Calculated properties

Mg4Mn5(AsO4)6 (space group P21/c), element: Mg by r2SCAN+U -> energy relative to competing phases after complete removal of magnesium 87 meV/atom